amorphous In-Ga-Zn oxide (In:Ga:Zn = 2:1:2), Zn atom (bonded to 4 O; to 5 O without the defect; 2.87 Å from the defect) at interstitial H (charge +1; as a hydroxyl; nearest metals Ga at 2.3 Å, Zn at 2.5 Å, In at 2.5 Å, Ga at 2.6 Å and Zn at 2.9 Å) by r2SCAN meta-GGA (remark: such values missed their lab check; a learned potential made the glass) -> ⁶⁷Zn C_Q 21.3 MHz, quadrupole asymmetry parameter η 0.30
uncovered (111) face of aluminum, C atom (in CH3; bonded to 3 H, and to Al of the surface) of reacted InMe3 (split into C2H6In (on Al) and CH3 (on Al)), adsorption density 0.91 nm⁻² by PBEsol ΔSCF on r2SCAN+rVV10 geometries (remark: not checked against measurements; other products may be lower) -> C 1s core-level shift (CLS) referenced to C with 3 H and one In as bonded neighbors in the free TMIn molecule, corrected by adding the work function of the adsorbate-free surface -2.14 eV